DFT results

trigonal In3Ga3P5As (P3m1), neutral missing In atom (v_In) (next to 4 P), 36-atom cell by PBE → avg. 1NN radial relaxation around the defect (+ outward, − inward) -0.325 angstrom, greatest distance moved by any host atom 0.365 angstrom
orthorhombic Ta2VSi6 (C222) by vdW-DF → calculated electronic band gap 0.00 eV
cubic Be4ReGa (F-43m) by PBEsol → density of states within about 0.4 eV of the Fermi energy 0.465 states/eV per atom
tetragonal LiSbO2 (P4mm), ultrathin sheet, 2 layers by rev-vdW-DF2 → ⟨dNN⟩ 1.993 angstrom, z_max − z_min of the atomic positions 5.807 angstrom, average interlayer distance d 4.325 angstrom
rhombohedral CoAg(11-20) (R-3m), 8.0 Å film by EAM (force field) → surface energy σ 1.31 J m⁻²
orthorhombic BaCl2(001) (Pnma), 4.7 Å film by PBEsol+D3 (remark: doubtful: it includes the strain energy of another functional's geometry) → surface energy σ 0.33 J m⁻²
cubic SnS2 (Fd-3m) by PBE → lattice parameter along the a axis 10.55 angstrom, mass density 4.141 g/cm3, ⟨dNN⟩ 2.604 angstrom, shortest nearest-neighbor distance 2.604 angstrom; vs observed: SnS2 (α): density 4.5 g/cm³
hexagonal ZrWC2(11-20) (P-6m2), 6.1 Å film by PBEsol → surface energy σ 2.67 J m⁻²
orthorhombic BaS2(001) (Cmcm), 15.0 Å film by r2SCAN (remark: doubtful: it includes the strain energy of another functional's geometry) → surface energy σ 0.38 J m⁻²
monoclinic BiSbSeTe2 (C2/m), ultrathin sheet, 1 layer by PBE+D3(BJ) → ionization energy 5.10 eV
YTaO4 (P21), (100) surface, 10.2 Å film by PBE → ionization energy 6.81 eV
gamma-LiAlO2(001), 7.9 Å film by PBE+D3(BJ) → ionization energy 6.28 eV